Computed values

crystal	functional	remark	result
H interstitial in amorphous In-Mg-O (In:Mg = 5:1)	HSE06	a learned potential made the glass; not checked against measurements; the RPA puts such levels lower in energy; some of its traps are shallow in r2SCAN, and may ionise in a larger cell	standard deviation over samples of the transition level (+1/-1, between each charge's most stable site) 0.13 eV
H_i defect in amorphous In-Ga-Sn oxide, cation ratio In:Ga:Sn = 4:1:1	HISS	a learned potential made the glass; not checked against measurements	standard deviation over samples of the transition level (+1/-1, between each charge's most stable site, counting only the hydride at -1) 0.11 eV
interstitial H in amorphous In-Si-Zn oxide (In:Si:Zn = 3:1:2)	r2SCAN	a learned potential made the glass; not checked against measurements; the RPA puts such levels lower in energy; some of its traps are shallow in r2SCAN, and may ionise in a larger cell	standard deviation over samples of the transition level (+1/-1, between each charge's most stable site) 0.17 eV
H interstitial in amorphous In-Sn-O (In:Sn = 5:1)	HSE06	a learned potential made the glass; not checked against measurements; the RPA puts such levels lower in energy	standard deviation over samples of the transition level (+1/-1, between each charge's most stable site, counting only the hydride at -1) 0.12 eV